First-principles data

- cesium gold iodide (Cs₃Au₂I) (space group P4/mmm, #123): GGA-PBEsol calculated min. direct gap 2.061 eV
- AlIn₄PAs₄ (space group Imm2, #44), at 4.5 GPa: LDA calculated min. direct gap 0.321 eV